tetragonal La₂IrPt₃Ga₄ (#115), neutral interstitial hydrogen atom, 30-atom supercell, referenced to the pure elements
functional: HSE06
remark: doubtful: it includes the strain energy of another functional's geometry
E_form: -0.1 eV

Ti5Pt3 (Cmmm), neutral Ti vacancy (site 1 of 3), 32-atom cell, Pt-rich
functional: PET-OMat-S (machine-learned potential)
E_form: 0.9 eV

Ti3Ni3Ge2Si (P-62m), neutral Ge vacancy, 27-atom cell, from the pure elements
functional: PBEsol
E_form: 3.5 eV

trigonal HfCo₃Al₂ (#164), neutral hafnium antisite on the aluminum site (next to 3 Al, 8 Co and 3 Hf), 36-atom supercell, referenced to the pure elements
functional: r2SCAN+rVV10
remark: doubtful: it includes the strain energy of another functional's geometry
E_form: 0.6 eV

CsK2RhO2 (I4/mmm), neutral K-on-Cs antisite, 30-atom cell, from the pure elements
functional: MACE-MPA-0 (machine-learned potential)
E_form: 0.0 eV

trigonal InGaAl₄P₆ (#156), neutral phosphorus vacancy (site 4 of 6), 48-atom supercell, referenced to the pure elements
functional: PBEsol
E_form: 3.9 eV

orthorhombic CdZn₃S₃Se (#38), neutral sulfur vacancy (next to 1 Cd and 3 Zn), 32-atom supercell, referenced to the pure elements
functional: LDA
remark: doubtful: it includes the strain energy of another functional's geometry
E_form: 3.3 eV

trigonal Sr₆RhPt (#163), neutral platinum vacancy, 32-atom supercell, referenced to the pure elements
functional: HSE06
remark: doubtful: it includes the strain energy of another functional's geometry
E_form: 1.9 eV